Computed values

An In dopant on a Mo site (site 3 of 3) in a sheet of TaMo3ReS10 (site fraction 1/6) was studied in TASK (remark: doubtful), where its total spin magnetic moment of the cell equals 0.333 μB and its largest local spin magnetic moment μ_spin equals 0.253 μB.
Within WC, a Sb dopant on a S site (site 1 of 3) in Ba2HgS3 (space group Pnma, orthorhombic) (site fraction 1/24) is found to have a total spin magnetic moment of the cell of 1 μB and a largest local spin magnetic moment μ_spin of 0.600 μB.
Within PBEsol, a Fe dopant on a Cu site in Mg5CuO6 (space group C2/m, monoclinic) (site fraction 1/4) is found to have a total spin magnetic moment of the cell of 7 μB and a largest local spin magnetic moment μ_spin of 3.829 μB.
Within SCAN+rVV10, a neutral As vacancy in AlB2PAs2 (space group Imm2) (30-atom cell) is found to have a total spin magnetic moment of the cell of 1 μB and a largest local spin magnetic moment μ_spin of 0.215 μB.